Simulation summary

BaCu2Sb2 [P4/nmm] was studied in r2SCAN, where its lattice constant a equals 4.687 Å, its lattice constant c equals 10.74 Å, its density equals 7.149 g/cm³, its mean distance to the nearest neighbour equals 2.839 Å and its shortest distance between two atoms equals 2.653 Å.
Within r2SCAN, calcium at the strontium position (10-fold site) in tetragonal Sr3AlO4F [I4/mcm] (substitution level 1/12) is found to have a lattice constant a of 6.779 Å, a lattice constant c of 11.14 Å, a mean distance from the doped site to its 10 nearest neighbours of 2.804 Å and a change in volume per atom of 0.187 %.
Iron at the aluminum position (next to 6 Al, 3 Co, 2 Rh and 3 Ru) in trigonal RuRhCoAl3 [P3m1] (substitution level 1/18) was studied in r2SCAN (remark: doubtful), where its lattice constant a equals 4.148 Å, its lattice constant c equals 5.100 Å, its mean distance from the doped site to its 14 nearest neighbours equals 2.701 Å and its change in volume per atom equals 0.439 %.
Within r2SCAN, monoclinic Ca3Pd2Au7 [C2/m] is found to have a lattice constant a of 9.588 Å, a lattice constant b of 5.535 Å and a lattice constant c of 9.722 Å.
Within r2SCAN, chlorine at the selenium position in stannite copper cadmium germanium selenide [I-42m] (substitution level 1/16) is found to have a lattice constant a of 5.762 Å, a lattice constant c of 11.22 Å, a mean distance from the doped site to its 4 nearest neighbours of 2.621 Å and a change in volume per atom of 0.865 %.
Within r²SCAN+D3(BJ), trigonal Hf2Zr2TaS10 [P-3m1] is found to have a lattice constant a of 3.593 Å and a lattice constant c of 29.33 Å.
Within r2SCAN, silver at the gold position (6-fold site) in orthorhombic Au7InSn2Sb2 [Fmmm] (substitution level 1/14) is found to have a lattice constant a of 5.831 Å, a lattice constant b of 5.838 Å, a lattice constant c of 32.66 Å, a mean distance from the doped site to its 6 nearest neighbours of 2.861 Å and a change in volume per atom of 0.340 %.
Manganese at the cobalt position (next to 6 Co, 2 Ni and 4 Ru) in orthorhombic RuCo2Ni [Pmm2] (substitution level 1/16) was studied in PBEsol (remark: doubtful), where its lattice constant a equals 2.522 Å, its lattice constant b equals 4.054 Å, its lattice constant c equals 4.387 Å, its mean distance from the doped site to its 12 nearest neighbours equals 2.511 Å and its change in volume per atom equals 0.104 %.
cubic TaNiCuZn [F-43m] was studied in r2SCAN, where its lattice constant a equals 5.945 Å.
Arsenic at the antimony position in rhombohedral K3Ag3Sb2 [R-3m] (substitution level 1/8) was studied in HSE06, where its lattice constant a equals 6.218 Å, its lattice constant c equals 22.71 Å, its mean distance from the doped site to its 3 nearest neighbours equals 2.567 Å and its change in volume per atom equals -1.240 %.
Oxygen at the nitrogen position in cubic Cr3PdN [Pm-3m] (25% O doping) was studied in PBEsol (remark: not the ground state; doubtful), where its lattice constant a equals 3.789 Å, its mean distance from the doped site to its 6 nearest neighbours equals 1.919 Å and its change in volume per atom equals 0.240 %.
Bromine at the sulfur position (3-fold site) in orthorhombic TlCuHfS3 [Cmcm] (substitution level 1/18) was studied in r2SCAN, where its lattice constant a equals 3.709 Å, its lattice constant b equals 14.32 Å, its lattice constant c equals 9.785 Å, its mean distance from the doped site to its 3 nearest neighbours equals 2.763 Å and its change in volume per atom equals 0.921 %.
Within r2SCAN, rhombohedral CdB2GeO6 [R-3] is found to have a lattice constant a of 4.695 Å and a lattice constant c of 15.23 Å.
monoclinic VPt4Pd2 [C2/m] was studied in r2SCAN, where its lattice constant a equals 8.736 Å, its lattice constant b equals 3.872 Å and its lattice constant c equals 6.173 Å.
monoclinic ScPd6Ga2 [C2/m] was studied in r2SCAN, where its lattice constant a equals 9.136 Å, its lattice constant b equals 4.540 Å, its lattice constant c equals 7.921 Å, its density equals 9.915 g/cm³, its mean distance to the nearest neighbour equals 2.545 Å and its β of the conventional cell equals 123.0 °.
Within r2SCAN, Sc8Se [P-62m] is found to have a lattice constant a of 8.314 Å and a lattice constant c of 3.511 Å.